Computed values

[B2GP-PLYP-D3(BJ)//ωB97X-D3(BJ)] electron-impact dissociative attachment of CoBr₂ gas forming CoBr and Br⁻ (remark: not checked against measurements; spin-contaminated; an electronic state is unsure): 0 K thermochemical limit for the reaction = 0.81 eV
[PBE0-D3(BJ)//ωB97X-D3(BJ)] gas-phase ion-pair formation e⁻ + SnCl3(OtBu) → SnCl3⁻ + OtBu⁺ (rearranged) + e⁻ (remark: not checked against measurements): 0 K thermochemical limit for the reaction = 4.91 eV
[B2GP-PLYP-D3(BJ)//ωB97X-D3(BJ)] the gas-phase dissociation Mo(CO)2 → Mo(CO) + CO (remark: not checked against measurements; a ground state's spin is unsure): BDE(0 K) = 2.16 eV
[r2SCAN+rVV10//PBE0-D3(BJ)] gas-phase reaction Al(EtCp)(CH3)2 → Al(cyclo[C(CH2CH2)CHCHCHCH])(CH3) + CH4 (remark: not checked against measurements): enthalpy of reaction at 298 K = 61.4 kJ mol⁻¹
[RPBE-D3//r2SCAN+rVV10] AlEt3 adsorbed on hydroxylated monoclinic HfO2(-111), with 2.3 terminal OH and 2.3 bridging OH per nm², coverage 0.76 per nm², intact (remark: not checked against measurements; counts from the monomer, though the vapour can be largely dimers; a bond of the surface opens): adsorption energy, defined as E(adsorbate/surface) − E(surface) − E(free adsorbate) = -1.80 eV
[r2SCAN] cubic molybdenum in Im-3m, #229, under equibiaxial tensile strain in the (111) plane, relaxed along the normal: energy relative to the unstrained crystal at 0.8% in-plane biaxial strain = 2.5 meV per atom, energy relative to the unstrained crystal at 2% in-plane biaxial strain = 15.5 meV per atom, energy relative to the unstrained crystal at 4% in-plane biaxial strain = 61.6 meV per atom
[CCSD(T)//PBE0-D3(BJ)] gas-phase reaction Te(NEtMe)2 → TeH(NEtMe) + MeN=CHMe (remark: not checked against measurements): enthalpy of reaction at 298 K = 48.7 kJ mol⁻¹
[RPBE//r2SCAN+rVV10] otherwise H-covered InN(0001)-(2×2) N-adatom surface, reaction NH2* + H* → NH3(g) (recombinative desorption) at an adatom and the nearest rest atom (N-H and In-NH2), 1.30 nm² slab cell (remark: not checked against measurements): pre-desorption reaction energy (to adsorbed products) = 1.31 eV
[r2SCAN + harmonic transition-state theory] Ag in Fm-3m, H migration by the interstitial mechanism, no tunneling (remark: this method missed its lab check on activation energies): diffusivity of deuterium relative to protium at 100 °C = 1.13, diffusivity of deuterium relative to protium at 400 °C = 0.83, diffusivity of deuterium relative to protium at 800 °C = 0.75
[r2SCAN with HSE06 band edges] Al7BN8 in Cm, Sb on B's site, an ordered alloy (remark: a further charge may be stable): most positive stable charge state = 2 e, lower end of the stable charge-state range = -2 e
[PBEsol ΔSCF on r2SCAN+rVV10 geometries] beta-Si₃N₄ (0001) (clean surface), Al atom (bonded to 3 Cl, and to N of the surface) of intact adsorbed AlCl3, coverage 0.67 × 10¹⁴ cm⁻² (remark: its lab check passed, but had no case like this; the surface is metastable, as it has a lower form; its calibration, in a metal, may not carry over; at best metastable, as a reacted form is lower): Al 2p3/2 core-level binding energy (CLBE, from the surface's pre-adsorption vacuum level, aligned to one measured peak) = 81.06 eV
[r2SCAN+rVV10] rutile TiO2 with 2 Al for Ti and 1 O vacancy in 8 formula units, lowest arrangement found, (001) film at +2% biaxial strain, space group Cm, the ideal rutile cell's axes a ≤ b (remark: not checked against measurements; undoped rutile TiO2 comes out much too soft; includes local shifts around the defects): average polar displacement of Ti along a = 0.051 Å, mean Ti polar displacement along the b axis = 0.051 Å, average polar shift of Ti in the c direction = 0.039 Å, point-charge polarization with formal ionic charges = 14.8 μC cm⁻²
[rev-vdW-DF2] Al(CH₃O)Cl₂* → AlCl₂* + CH₃O* on Al-terminated Al₃Ta(110) (remark: this method puts whole depositions too far uphill): ΔEr (each adsorbed species calculated separately) = 0.80 eV
[ωB97M-V/SMD//B3LYP-D4 with no outer waters] uptake of one C₆H₆O₂ molecule by [MoO₂(C₆H₅O₂)(OH)(H₂O)](aq) to produce [MoO₂(C₆H₅O₂)₂](aq) with loss of 2 H₂O, ligand, in any protonation state: catecholate (remark: not checked against measurements, and ωB97M-V/SMD's mean absolute error on binding constants is 8.1 log units): log K value for the reaction at 25 °C = 0.4, ΔG° of reaction at 25 °C = -2.1 kJ mol⁻¹
[HSE06] a Si dangling bond (backed by three O) near the interface of SiO2 on Si0.5Ge0.5(001) strained to Si, 3.6 Å into the amorphous SiO2 from interface 2, total charge 0, reaction: Si• + H2 → Si-H + H (remark: one path at one site in one model; this method missed its lab check): energy change from the isolated neutral dangling bond and gaseous H₂ to the initial state = 0.02 eV, apparent activation energy relative to the separated neutral dangling bond and gas-phase H₂ = 0.48 eV, energy change from the isolated neutral dangling bond and gaseous H₂ to the final state = 0.32 eV, reaction energy ΔEr with non-interacting reactants and non-interacting products = 0.30 eV
[ωB97M-V//ωB97X-D3(BJ)] the gas-phase dissociation MoOBr2⁺ → MoBr2 + O⁺ (remark: not checked against measurements): E_diss at 0 K = 11.14 eV
[r2SCAN] amorphous In-Zn mixed oxide with a molar In-to-Zn ratio of 1:1, nearest metal to an H on metal at interstitial H (charge -1) (remark: such values missed their lab check; a learned potential made the glass; some sites may ionize in a larger cell; some sites include a lasting rearrangement of the glass; most sites probably have a lower form): ⁶⁷Zn nuclear quadrupole coupling constant C_Q (mean absolute value, 10 sites with Zn in that position) = 18.8 MHz, 10-site minimum of the magnitude of C_Q = eQV_zz/h for Zn-67 where the atom in question is Zn = 8.6 MHz, ⁶⁷Zn C_Q magnitude (max of 10 Zn sites) = 34.5 MHz, site-to-site variation in the absolute ⁶⁷Zn quadrupole coupling constant C_Q (1σ, 10 zinc sites) = 6.8 MHz, size of the quadrupole coupling C_Q of ⁶⁷Zn (mean over the 7 sites where it's bonded to 3 O and 1 H) = 19.5 MHz, size of the quadrupole coupling C_Q of ⁶⁷Zn (mean over the 3 sites where it's bonded to 4 O and 1 H) = 17.3 MHz
[ωB97M(2)//PBE0-D3(BJ)] gas-phase reaction GeCl3(NSi2H6) → GeCl3 + NSi2H6, NSi2H6: disilylamido (remark: not checked against measurements): BDE at 298 K = 389.7 kJ mol⁻¹
[DD-PBE0] H interstitial in 2:1:2 (In:Ga:Zn) amorphous In-Ga-Zn oxide, average over sites (remark: a learned potential made the glass; not checked against measurements; in r2SCAN it would probably ionise first at some sites): ΔE‡ of the lowest-barrier H hop among metals, defect charge -1 = 0.89 eV
[HSE06-D3(BJ)//r2SCAN+rVV10] silicon (100)-(2×1) with a single chlorine on each dimer atom, etch step Cl2(g) → Cl (near the surface, with no covalent bond to it) + Cl (on a further Si), with none of the surface's bonds parted (the first reaction of Cl2 near the Si-Ge back bond of (*Ge)SiCl3; once the site has reacted with 2 Cl2; Ge in place of two of the site's Si neighbours), lateral cell area of 1.18 nm² (remark: not checked against measurements; includes the strain of a crowded layer): energy of adsorption before the reaction step (negative if bound) = -0.22 eV
[r2SCAN] orthorhombic dinickel silicide in Pnma, #62, B_Si (remark: not checked against measurements): relative formation energy of B (most stable site = 0) under extreme Ni-rich conditions, at which a native defect forms at no energy cost = 0.00 eV, relative formation energy of B (most stable site = 0) under extreme Si-rich conditions, at which a native defect forms at no energy cost = 0.37 eV, ΔEf relative to the most stable B site (midpoint chemical potentials) = 0.00 eV
[harmonic transition-state theory on optB88-vdW//rev-vdW-DF2] bond-breaking step CH₄* → CH₃* + hydrogen adatom on iridium (111) with a preadsorbed CH density of 7.8 nm⁻², simulation cell of 1.03 nm² in the surface plane (remark: the same calculation in rev-vdW-DF2 missed its lab check on clean surfaces' barriers): log10 of the rate constant of the forward reaction in s⁻¹ at 200 °C = -1.8, log10 of the rate constant of the forward reaction in s⁻¹ at 300 °C = 0.2, log10 of the rate constant of the forward reaction in s⁻¹ at 400 °C = 1.7, base-10 logarithm of the per-site reverse rate constant in s⁻¹ at 300 °C and unit coverages = 6.1, log₁₀ of the reaction probability per gas-surface collision at 300 °C, without blocking by the layer = -10.6
[PBE0-D3(BJ)//ωB97X-D3(BJ)] the gas-phase dissociative electron attachment e⁻ + BuPO3H2 → CH2CH2P(O)(OH)2 + C2H5⁻, parent molecule: butylphosphonic acid (remark: not checked against measurements): 0 K thermochemical limit for the reaction = 3.99 eV
[ωB97M-V with measured sublimation enthalpies and rev-vdW-DF2's formation energy of the solid] reaction Ir(CH2CHCH2)3(g) + AlH(CH3)2(g) → IrAl(s) + 11/2 C2H4(g) (remark: this method missed its lab check): ΔHr at 298 K = -1.34 eV
[RPBE//r2SCAN+rVV10] otherwise clean Si(001)-2×1 with one C atom replacing the atom at the nearest equivalent top site not bonded to the site, reaction H* + H* → H2(g) (recombinative desorption) at the two atoms of one dimer (Si-H and Si-H), 2.36 nm² slab cell (remark: r2SCAN+rVV10 missed its lab check on barriers): reaction barrier = 2.32 eV, reverse activation energy from the adsorbed products = 0.58 eV
[r2SCAN+rVV10] monolayer In₂Se₃ with the α-In₂Se₃-type structure, at -2% biaxial strain, in a form with sixfold metals and the middle anion moved towards a lower metal, on the polar form's lattice (remark: not checked against measurements): total-energy difference E − E(polar) = -38.76 meV per 5-atom cell
[LC-ωPBE-D3(BJ)/SMD//B3LYP-D4] scission of the Si–N bond in a corner SiH-NH moiety of the Si₄(NH)₆ cage, a molecular model of silicon nitride with H substituents at the remaining corners, by aqueous HF₂⁻, 1 M etchant, 3 more waters treated explicitly, associative channel (remark: this method missed its lab check): ΔG(separated reactants → reactant complex) at 25 °C = 21.3 kJ mol⁻¹, activation free energy from the separated reactants to the first transition state (Si–F bond formation) at 25 °C = 31.3 kJ mol⁻¹, free energy ΔG of the reaction intermediate referenced to infinitely separated reactants (adduct, 25 °C) = -23.0 kJ mol⁻¹, Gibbs free energy of the product complex relative to the separated reactants at 25 °C = -84.6 kJ mol⁻¹
[r2SCAN] Si₃Ge:Bi (P-4m2, 12.5% of Ge sites, [Bi] = 1.5×10²¹ cm⁻³), periodically doped ordered alloy, neutral impurities, r2SCAN cell parameters from before doping, excluding SOC (remark: not checked against measurements): Fermi level position above the conduction band edge of the undoped host in the rigid-band approximation (RBA) at the same electron count = 0.539 eV, density of states at EF with the host bands unperturbed and EF shifted to give the same electron concentration = 7e+21 per eV per cm³
[ωB97M-V//ωB97X-D3(BJ)] gaseous WCp(CO)2, name: dicarbonyl(cyclopentadienyl)tungsten (remark: a ground state's spin is unsure): ground-state multiplicity = 4
[HSE06 ΔSCF on r2SCAN+rVV10 geometries] silylated SiO₂ (α-cristobalite, (101) face) with 2.4 –OSi(CH₃)₃ and 2.4 residual OH per nm², C atom (in a molecule with no bond to the surface; bonded to H and 2 C; one of 3 alike) of intact adsorbed pyridine, coverage 0.61 × 10¹⁴ cm⁻² (remark: not checked against measurements; one of several forms of this termination): core-level C 1s binding-energy shift (relative to C bonded to H and 2 C in gaseous pyridine, 1.39 and 1.39 Å from its heavy neighbours) = -0.23 eV
[PBEsol ΔSCF on r2SCAN geometries] monoclinic IGZO in P2/m, #10, Si_Ga–V_O center, Ga and Zn ordered in rows, charge +1, on the O site with 2 Ga at 1.88 to 2.15 Å and 2 Zn at 1.97 Å, atom: O with 1 Si at 1.63 Å and 2 Zn at 2.05 to 2.06 Å, 1.6 Å from the defect (remark: such values missed their lab check): O 1s BE shift referenced to the same crystallographic site in the pristine host = 0.90 eV, O 1s XPS chemical shift vs. the mean of all oxygen sites in the defect-free crystal = 0.99 eV
[CCSD(T)//ωB97X-D3(BJ)] the gas-phase dissociative electron attachment e⁻ + SiMe2(SiMe3) → SiMe(SiMe3)⁻ + CH3 (remark: not checked against measurements): 0 K thermochemical limit for the reaction = 1.71 eV